When tetragonal Fe2ZrSiP (space group I4mm, no. 107) is calculated with r²SCAN, the mean atomic spin moment of iron including its induced spin density is 0.75 Bohr magnetons.

We ran r²SCAN on orthorhombic MnZnSrSe3 (space group Cmcm, no. 63) and found that its mean atomic spin moment of manganese including its induced spin density is 5 Bohr magnetons.

When hexagonal V4CrS8 (space group P6_3/mmc, no. 194) is calculated with r²SCAN, the mean atomic spin moment of chromium including its induced spin density is 2.82 Bohr magnetons.

We ran r²SCAN on monoclinic Mo2VS4 (space group C2/m, no. 12) and found that its mean atomic spin moment of molybdenum including its induced spin density is 0.41 Bohr magnetons.

We ran r²SCAN on orthorhombic RhPdO3 (space group Cmmm, no. 65) and found that its mean atomic spin moment of rhodium including its induced spin density is 1.06 Bohr magnetons.

We ran r²SCAN on cubic TlCs2F6 (space group Fm-3m, no. 225) and found that its mean atomic spin moment of thallium including its induced spin density is 0.15 Bohr magnetons.

When orthorhombic Sc2Cu2Ra4O9 (space group Fmmm, no. 69) is calculated with r²SCAN, the mean atomic spin moment of copper including its induced spin density is 0.20 Bohr magnetons.

We ran r²SCAN on Ti4Mn3Co (space group P4/mmm) and found that its mean atomic spin moment of cobalt including its induced spin density is 0.98 Bohr magnetons.